Calculated properties

Crystal & System & Theory & Remark & Result \\
\hline
amorphous Al2O3 with 7.2 F per nm² & reaction [C6H6N]H* + Hf(NMe2)4 → [C6H6N]Hf(NMe2)3* + HNMe2 (Hf(NMe2)4 = tetrakis(dimethylamido)hafnium) at a full inhibitor layer of aniline (bound by aniline → aniline*; 0.9 per nm²), 1.11 nm² cell, gas at 10 Pa & transition-state theory on ωB97M-V//r2SCAN+rVV10 & not checked against measurements; an unconfirmed saddle; one patch of a glass that a learned potential made; the slab has a lower form; with estimated vibrations & log10(net TOF / s⁻¹) at 150 °C, without competing reactions 2.9; log10(net TOF / s⁻¹) at 250 °C, without competing reactions 3.9; log10(net TOF / s⁻¹) at 350 °C, without competing reactions 2.9 \\
clean Ru(0001) & tris(tert-butoxy)(hydroxy)silane adsorbed on a full inhibitor layer of butanethiol (bound by BuSH → C4H9S* + ½ H2; 5.7 per nm²), A = 1.57 nm² per cell & transition-state theory on optB88-vdW//r2SCAN+rVV10 & not checked against measurements; with estimated vibrations & log10 of the rate coefficient for molecular desorption in s⁻¹ at 150 °C 9.4; log10 of the rate coefficient for molecular desorption in s⁻¹ at 250 °C 11.4; log10 of the rate coefficient for molecular desorption in s⁻¹ at 350 °C 12.7 \\
methylated amorphous SiO2 (a model of SiOCH), with 2.8 Si-CH3 and 1.4 OH per nm², carrying the product of O-H* + Mo(NMe2)4 → O-Mo(NMe2)3* + HNMe2 & reaction Mo(NMe2)3* + H2 → MoH(NMe2)2* + HNMe2, A = 1.45 nm² per cell & r2SCAN+rVV10 & a structure isn't fully relaxed; one patch of a glass that a learned potential made; the reference surface isn't in its lowest form; the reference surface relaxed to a lower form; the slab may have a lower form & d(Mo–H) of the new bond in the product 1.69 Å \\
bare Mo(110) & reaction MoF6 → MoF4* + F* + F* at a full inhibitor layer of butanal (bound by butanal → C4H7O* + ½ H2; 5.9 per nm²), 1.54 nm² cell, gas at 10 Pa & transition-state theory on r2SCAN+rVV10 & not checked against measurements; each molecule is taken to wait as the bound ion; from a constrained structure, not a true saddle; the adsorbed precursor is ionized, so this holds only at about one per cell; the inhibitors move aside, over an unknown barrier; the top may be a constrained point on the way into the layer; with estimated vibrations & Arrhenius activation energy at 400 °C, relative to the adsorbed state 1.69 eV; log10(ν / s⁻¹) of the reaction out of the adsorbed state at 400 °C 12.2; log k (base 10, k in s⁻¹) for the surface reaction from the adsorbed state at 400 °C -0.5 \\
a-HfO$_2$ with a surface OH coverage of 6.7 per nm² & reaction Si2H6 → SiH3* + SiH3*, supercell area 1.19 nm², p$_{gas}$ = 10 Pa & transition-state theory on r2SCAN+rVV10 & this method missed its lab check on sticking probabilities; one patch of a glass that a learned potential made; other bonds change too; the product can fall back, so it assumes a further step that takes 1 s; with estimated vibrations & log10(net TOF / s⁻¹) at 150 °C, without competing reactions -7.0; log10(net TOF / s⁻¹) at 250 °C, without competing reactions -8.3; log10(net TOF / s⁻¹) at 350 °C, without competing reactions -9.1; log10(net TOF / s⁻¹) at 450 °C, without competing reactions -9.7 \\
O-terminated TiN(111) with 1 ML O on the sites of the next N layer and H on 1/3 of the O atoms & reaction Ru(tmm)(CO)3 → Ru(tmm)(CO)2* + CO (Ru(tmm)(CO)3 = tricarbonyl(trimethylenemethane)ruthenium) at a full inhibitor layer of 3-hexyne (bound by hexyne + H* → C6H11*; 3.1 per nm²), less one molecule per cell,, supercell area 1.62 nm², p$_{gas}$ = 10 Pa & transition-state theory on rev-vdW-DF2//r2SCAN+rVV10 & not checked against measurements; a spectator ligand has slipped on or left its metal; from a constrained structure, not a true saddle; the true top may be higher; with estimated vibrations & log10(net TOF / s⁻¹) at 150 °C, without competing reactions -33.5; log10(net TOF / s⁻¹) at 250 °C, without competing reactions -27.2; log10(net TOF / s⁻¹) at 350 °C, without competing reactions -22.9 \\
a-Ta$_2$O$_5$/O-Ru(EtCp)* with 4.7 OH nm⁻², formed via O-H* + Ru(EtCp)(NC4H4) → O-Ru(EtCp)* + pyrrole & reaction Ru(EtCp)* + H2 → RuH* + EtCpH, A = 1.27 nm² per cell & r2SCAN+rVV10 & one patch of a glass that a learned potential made; the slab has a lower form & d(Ru–H) of the new bond in the product 1.57 Å \\
native cobalt oxide, modelled as wurtzite CoO(0001) with 5.7 bridging OH/nm² & reaction O-H* + RuCpEt(CO)2 → O-Ru(C5H5)(CO)2* + C2H6 (RuCpEt(CO)2 = dicarbonyl(cyclopentadienyl)(ethyl)ruthenium), supercell area 1.40 nm², p$_{gas}$ = 10 Pa & transition-state theory on optB88-vdW//r2SCAN+rVV10 & r2SCAN+rVV10 missed its lab check on sticking probabilities; this method nearly closes the oxide's gap; with estimated vibrations & log10(net TOF / s⁻¹) at 150 °C, without competing reactions -11.3; log10(net TOF / s⁻¹) at 250 °C, without competing reactions -9.5; log10(net TOF / s⁻¹) at 350 °C, without competing reactions -8.3; log10(net TOF / s⁻¹) at 450 °C, without competing reactions -7.3 \\
clean Cu(111) & tricarbonyl(trimethylenemethane)ruthenium adsorbed, A = 0.88 nm² per cell & optB88-vdW//r2SCAN+rVV10 & not checked against measurements; a lower, reacted state exists & molecular adsorption energy (negative if bound) -0.20 eV \\
clean W(110) & reaction [C4H9S]* + Hf(OtBu)4 → OtBu* + [C4H9S]Hf(OtBu)3 (Hf(OtBu)4 = tetrakis(tert-butoxo)hafnium) at a full inhibitor layer of butanethiol (bound by BuSH → C4H9S* + ½ H2; 6.1 per nm²), A = 1.48 nm² per cell & optB88-vdW//r2SCAN+rVV10 & not checked against measurements; a surface atom is drawn up, over an unknown barrier; an inhibitor lifts off the surface, over an unknown barrier; from a constrained structure, not a true saddle & ΔE$_{TS}$ (vs. separated reactants) 8.08 eV; activation energy from the adsorbed state 9.00 eV \\
Si(100)-(2×1), with one H on each dimer atom & H2O adsorbed on a full inhibitor layer of butylphosphonic acid (bound by BuPO3H2 + H* → PC4H10O3* + H2; 5.1 per nm²), 1.18 nm² cell & r2SCAN+rVV10 & this method missed its lab check on layers' densities and losses & molecular adsorption energy (negative if bound) -0.43 eV \\
hydroxylated monoclinic ZrO2(-111), with 4.5 bridging OH per nm², carrying the product of O-H* + Mo(MeCp)(CO)2(NO) → O-Mo(CO)2(NO)* + MeCpH & reaction Mo(CO)2(NO)* + H2 → Mo(CO)(NO)(H2)* + CO (with further changes of bonds, with the co-reactant's H-H bond parted), A = 1.33 nm² per cell & r2SCAN+rVV10 & not checked against measurements; other bonds change too; the reference surface relaxed to a lower form & overall energy change of reaction from isolated reactants to isolated products 1.12 eV; ΔE$_{des}$ (gaseous product) 0.28 eV \\
a-WO$_3$ with 4.1 OH/nm² (W native oxide model) & reaction O-H* + Mo(PhEt)2 → O-Mo(PhEt)(PhEt·H)* (Mo(PhEt)2 = bis(ethylbenzene)molybdenum), A = 1.46 nm² per cell & r2SCAN+rVV10 & one patch of a glass that a learned potential made; the path runs on past a lower product & d(H–C) of the new bond in the product 1.09 Å; d(Mo–O) of the new bond in the product 2.18 Å \\
Cu$_2$O(100) surface with 5.6 bridging OH per nm² (a model of copper's native oxide), on which O-H* + MoOF$_4$ has given O-MoOF$_3$* + HF, carrying that product & H2 adsorbed, A = 1.43 nm² per cell & optB88-vdW//r2SCAN+rVV10 & not checked against measurements; the precursor's own reaction is doubtful & molecular adsorption energy (negative if bound) -0.10 eV \\
bare CoSi2(111), ending in a Si-Co-Si trilayer & reaction Ru(tmm)(CO)3 → Ru(tmm)(CO)2* + CO* (Ru(tmm)(CO)3 = tricarbonyl(trimethylenemethane)ruthenium) at a full inhibitor layer of (dimethylamino)trimethylsilane (bound by SiMe3(NMe2) → SiC5H14N* + H*; 2.7 per nm²), 1.10 nm² cell, gas at 10 Pa & transition-state theory on optB88-vdW//r2SCAN+rVV10 & not checked against measurements; a higher saddle may lie on the way; a spectator ligand has slipped on or left its metal; from a constrained structure, not a true saddle; the top may be a constrained point on the way into the layer; with estimated vibrations & Arrhenius activation energy at 250 °C, relative to the adsorbed state 2.48 eV; log k (base 10, k in s⁻¹) for the surface reaction from the adsorbed state at 250 °C -13.2; log10(k_−1/s⁻¹) for the reverse step at 250 °C 12.2; log10 of the one-way (forward) rate per site in s⁻¹ at 250 °C, with no reverse reaction -21.3 \\
a-MoO$_3$ surface (4.1 OH nm⁻²) representing the native oxide of molybdenum & (1-ethyl-1,4-cyclohexadiene)(ethylbenzene)ruthenium adsorbed, supercell area 1.46 nm², p$_{gas}$ = 10 Pa & transition-state theory on rev-vdW-DF2//r2SCAN+rVV10 & not checked against measurements; one patch of a glass that a learned potential made & log₁₀ of the equilibrium fractional surface coverage of the undissociated molecule at 250 °C, reactions excluded 0.0 \\